Q: What does DFT-r2SCAN give for a neutral v(Li) center in LiAgO (P-42m, No. 111) (24-atom host supercell) (remark: doubtful: the moment doesn't fit the electron count, so bands are partly filled on this k-mesh)?
A: The total magnetization of the cell is 0.544 μB and the maximum local spin moment is 0.092 μB.

Task: estimate the revTPSS result for a N(O) center (next to 1 Mg and 3 Zn) in MgZnO2 (P3m1, No. 156) (N doping level: 8.33%).
Answer: total magnetization of the cell 1 μB and maximum local spin moment 0.465 μB

Q: What does DFT (LDA) give for a neutral P vacancy in beta-Li3PO4 (Pmn21) (32-atom cell)?
A: The total magnetization of the cell is 5 μB and the maximum local spin moment is 1.281 μB.

Q: What does SCAN give for a Si(P) center in Al2NP (P3m1, No. 156) (1 in every 9 substituted) (remark: doubtful: the moment doesn't fit the electron count, so bands are partly filled on this k-mesh)?
A: The total magnetization of the cell is 0.656 μB and the maximum local spin moment is 0.104 μB.

Task: estimate the DFT-PBEsol result for a neutral F vacancy in cubic K2SiF6 (Fm-3m) (36-atom cell).
Answer: total magnetization of the cell 1 μB and maximum local spin moment 0.090 μB

Task: estimate the r2SCAN+rVV10 result for a neutral v(In) center (next to 4 As) in InGaPAs (P3m1, No. 156) (32-atom host supercell) (remark: doubtful: the moment doesn't fit the electron count, so bands are partly filled on this k-mesh).
Answer: total magnetization of the cell 0.656 μB and maximum local spin moment 0.075 μB

Task: estimate the DFT-PBE result for an Al(Pb) center (8-fold site) in α-Pb3V2O8 (C2, No. 5) (1 in every 6 substituted).
Answer: total magnetization of the cell 1 μB and maximum local spin moment 0.380 μB

Task: estimate the DFT (LDA) result for a Sn(Al) center in ScAlSe3 (P3m1, No. 156) (1 in every 7 substituted).
Answer: total magnetization of the cell 0.938 μB and maximum local spin moment 0.186 μB